Formula & Space group & System & Theory & Remark & Result \\
\hline
orthorhombic Be₂Al₃As₃Te₂ & Imm2 & (100) face & RPBE & on (100), N next to Al, H to As & DFT-RPBE NH₃ dissociation barrier relative to the adsorbed molecule 0.85 eV; ETS for NH₃ dissociation in RPBE -0.3 eV; final-state energy EFS for NH₃ dissociation (adjacent fragments, RPBE) -0.71 eV \\
hexagonal YNi₄₈Rh₁₅ & P6̄m2 & - & r2SCAN & - & ρ 9.91 g cm⁻³; E_compound − E_competing phases 58 meV atom⁻¹; E_coh 4.81 eV per atom; electronic density of states at the Fermi level N(EF) 1.32 per eV per atom \\
rhombohedral Ni₅Ir₂Al₅GeSi₂ & R3m & - & r2SCAN & - & compression modulus 190 GPa \\
triclinic Li₃ZnGa₂AlS₇ & P1 & - & HSE06 & - & calculated smallest direct gap 3.91 eV \\